Simulation summary

* orthorhombic MnFeGaO₄ [Imma, orthorhombic]: HSE06 calculated direct gap Eg^dir 2.07 eV
* rhombohedral Ca₃PbS₄ [R3̄m, rhombohedral]: HSE06 calculated direct gap Eg^dir 3.02 eV, calculated electronic band gap Eg with SOC included 2.61 eV
* chalcopyrite lithium aluminum telluride: HSE06 calculated direct gap Eg^dir 3.13 eV, calculated electronic band gap Eg with SOC included 2.88 eV
* MgTiN2 [I-42d]: HSE06 calculated direct gap Eg^dir 3.82 eV
* orthorhombic MgGa₂SnN₄ [Pmn2₁, orthorhombic]: HSE06 calculated direct gap Eg^dir 2.60 eV, calculated electronic band gap Eg with SOC included 2.60 eV
* tetragonal MgZrN₂ [I4₁/amd, tetragonal]: HSE06 calculated direct gap Eg^dir 1.60 eV
* cubic antiperovskite Sr₃AsN: HSE06 calculated direct gap Eg^dir 1.24 eV, calculated electronic band gap Eg with SOC included 1.21 eV
* tetragonal NaAg₄F₅ [I4/mmm, tetragonal]: HSE06 calculated direct gap Eg^dir 2.41 eV
* monoclinic RbCuTe₃ [P2₁/c, monoclinic]: HSE06 calculated direct gap Eg^dir 1.08 eV, calculated electronic band gap Eg with SOC included 0.93 eV
* Zn2SnGeN4 [Pc]: HSE06 calculated direct gap Eg^dir 2.19 eV, calculated electronic band gap Eg with SOC included 2.19 eV
* rhombohedral Y₆MoO₁₂ [R3̄, rhombohedral]: HSE06 calculated direct gap Eg^dir 3.91 eV, calculated electronic band gap Eg with SOC included 3.83 eV, D_calc 5.36 g/cm3, signed distance to the hull of all other phases (positive above) 5 meV atom⁻¹
* rhombohedral rubidium metaborate [R3̄c, rhombohedral]: HSE06 calculated direct gap Eg^dir 5.72 eV
* orthorhombic Na₂SrAl₄Si₄O₁₆ [Iba2, orthorhombic]: HSE06 calculated direct gap Eg^dir 6.63 eV
* Tm2ZnS4 [Pnma]: HSE06 (remark: 4f levels left out) calculated direct gap Eg^dir 3.37 eV, calculated electronic band gap Eg with SOC included 3.32 eV [lab value: band gap 3.6 eV (olivine type)]
* trigonal Mg₂SnF₆ [P3̄1m, trigonal]: HSE06 calculated direct gap Eg^dir 5.73 eV, D_calc 3.77 g/cm3, signed distance to the hull of all other phases (positive above) 50 meV atom⁻¹
* Nd2O2(O2) [C2/m]: HSE06 (remark: 4f levels left out) calculated direct gap Eg^dir 5.49 eV